First-principles data

The Sn_Ge defect in WGeSi (P4/mmm) (substituted fraction x = 1/8) was studied in GGA-PBE (remark: doubtful: it includes the strain energy of another functional's geometry), where its energy of substitution equals 1.25 eV.
Within PET-OMat-S (machine-learned potential), Sn substituting for W in HfWN2 (P-6m2) (1 in 9) is found to have an energy of substitution of 3.66 eV.
Within SevenNet-0 (machine-learned potential), Zn substituting for Ga in CuAu-ordered InGaSb2 (P-4m2) (1 in 8) is found to have an energy of substitution of 0.00 eV.
The Sn_Y defect in yttrium(III) fluoride (Pm-3m) (substituted fraction x = 1/8) was studied in LAK (remark: doubtful: it includes the strain energy of another functional's geometry), where its energy of substitution equals 8.03 eV.
Within PET-OMat-S (machine-learned potential), the Zn_Ag defect (site 2 of 2) in epsilon-Ag3Sn (Pmmn) (substituted fraction x = 1/24) is found to have an energy of substitution of 0.13 eV.
Within r²SCAN, the Al_Cd defect in CdSiCTe (R3m) (substituted fraction x = 1/7) is found to have an energy of substitution of -1.90 eV.
The Se_S defect in antimony sulphoiodide (Pnma) (substituted fraction x = 1/8) was studied in r²SCAN (remark: doubtful: it includes the strain energy of another functional's geometry), where its energy of substitution equals 0.06 eV.
The B_N defect in calcium pernitride (I4/mmm) (substituted fraction x = 1/16) was studied in MACE-MPA-0 (machine-learned potential), where its energy of substitution equals 0.26 eV.
Within r²SCAN+SOC, the Ce_Y defect in YRu2Si2 (yttrium ruthenium silicide) (I4/mmm) (substituted fraction x = 1/5) (remark: doubtful: it includes the strain energy of another functional's geometry) is found to have an energy of substitution of 0.22 eV.
Within DFT-LDA, the B_Si defect (site 4 of 5) in SnSi5 (tin silicide) (P-3m1) (substituted fraction x = 1/30) is found to have an energy of substitution of 0.17 eV.
Within PET-OMat-S (machine-learned potential), the Ti_V defect in SbVS4 (P-6m2) (substituted fraction x = 1/4) (remark: doubtful: it includes the strain energy of another functional's geometry) is found to have an energy of substitution of -1.02 eV.
Ti substituting for Sc in ScCuSi (P31m) (1 in 9) was studied in SevenNet-l3i5 (machine-learned potential), where its energy of substitution equals 0.36 eV.